Calculated properties

At the GGA-PBEsol level, a neutral In vacancy in Cu2InAlO4 (Pmma) (32-atom cell, from the pure elements) shows a formation energy of 5.27 eV. According to HSE06 hybrid DFT, the (010) surface of LaScC (Pmmn) (18.3 Å film) has a density of states within about 0.2 eV of the Fermi energy of 0.501 states/eV per atom. At the HISS level, the (1 1 0) facet of NbPdGa (I4mm) (12.3 Å thick layer) shows a computed E_g of 0.00 eV. According to GGA-PBEsol, a Cd-for-Cu substitution (next to 4 Cu, 2 Fe and 8 Hf) in Hf4FeCu3 (Pmmm) (site fraction 1/12) has a density of states within about 0.4 eV of the Fermi energy of 0.792 states/eV per atom. At the r2SCAN meta-GGA level, a Cd-for-In substitution in InGa3P4 (Amm2) (site fraction 1/4) shows a substitutional energy of 1.20 eV. According to RS-DDH, Ag substituting for Pb in alpha-PbO (P4/nmm) (6.25% Ag) has a computed largest gap near E_F of 1.702 eV, a computed E_LUMO − E_HOMO of 1.702 eV, a net μ_spin per cell of 1 μ_B and a highest spin moment of any atom of 0.416 μ_B. When undoped PbO (tetragonal, P4/nmm) is measured, the band gap is 1.9 eV (indirect). At the GGA-PBEsol level, a neutral Ge antisite on the Zn site (4-fold site) in Zn2GeSiN4 (Pm) (32 atoms per supercell, pure elements as reference) shows a formation energy of 2.40 eV. At the vdW-DF2 level, cubic Laves phase TiCo2 shows a density of states within about 0.4 eV of the Fermi energy of 1.604 states/eV per atom. At the r²SCAN+rVV10 level, CaSnO3 (R-3) shows a heat of formation of -2.56 eV per atom. At the BEEF-vdW level, the (100) surface of Th2Pd2In (P4/mbm) (11.7 Å film) shows an electron work function of 3.34 eV. At the WC level, Ag6Al (R-3) shows a computed E_g of 0.00 eV. According to r2SCAN meta-GGA, a (010) film of Co5Pt6Cu (about 11 Å thick ({110} on the underlying tetragonal axes), with Fe for the outermost Co) has a density of states within about 0.2 eV of the Fermi energy of 0.760 states/eV per atom, a spin polarization near E_F of -57.72 % and a highest spin moment of any atom of 3.506 μ_B. According to HISS, the (1 0 1) facet of Nb4GaSb2 (I4/mcm) (4.5 Å thick layer) (remark: doubtful: it includes the strain energy of another functional's geometry) has a surface formation energy of 1.68 J/m2. According to r²SCAN+D3(BJ), a sheet of LaI3 (Cmcm) (3 layers) has a cleavage energy of 0.24 J/m2. According to r²SCAN+rVV10, a Mn-for-Cr substitution (next to 8 Cr) in V3Cr4 (R-3) (site fraction 1/16) has a substitutional energy of -0.17 eV. According to DFT-LDA, a neutral S monovacancy (site 1 of 3) in NaAlP2S6 (Fdd2) (cell size N_atoms = 40) has a computed largest gap near E_F of 2.416 eV and a computed E_LUMO − E_HOMO of 2.416 eV. At the TM level, a N-for-C substitution in Mg2Sc6C (Fm-3m) (site fraction 1/4) shows a density of states within about 0.4 eV of the Fermi energy of 1.066 states/eV per atom. According to DD-RSH-CAM, CsO (Cmce) has a computed largest gap near E_F of 5.073 eV and a computed E_LUMO − E_HOMO of 5.073 eV. At the HSE06 hybrid DFT level, a N-for-O substitution (site 2 of 4) in Sc3AlO6 (Cmc21) (site fraction 1/24) shows a computed largest gap near E_F of 2.738 eV, a computed E_LUMO − E_HOMO of 2.735 eV, a net μ_spin per cell of 1 μ_B and a highest spin moment of any atom of 0.516 μ_B. At the SevenNet-0 (machine-learned potential) level, MgIrZn (Imma) shows a K_0 of 105 GPa. At the HSE06 hybrid DFT level, InGa4Al2N7 (Cm) shows a computed largest gap near E_F of 2.224 eV and a computed E_LUMO − E_HOMO of 2.224 eV. At the MACE-MPA-0 (machine-learned potential) level, Sc2TiRu3Si3 (Amm2) shows a heat of formation of -0.91 eV per atom. At the vdW-DF-cx level, CuAg2O (C2/m) (remark: doubtful: it includes the strain energy of another functional's geometry) shows an enthalpy of mixing ΔH_mix from the P-31m end members Ag3O and Cu3O of 13.85 meV/atom. According to DFT-LDA, ramsdellite TiO2 (Pnma) has an optical absorption threshold at 10 per micron of 2.967 eV, a power reflection coefficient at 589 nm of 23.87 %, an optical constant n at 589 nm of 2.910, an absorption index k at 589 nm of 0.000, an optical constant n at 193 nm of 2.203 and an absorption index k at 193 nm of 0.970. As measured, TiO2 (anatase, I41/amd) has a refractive index of 2.55 (visible).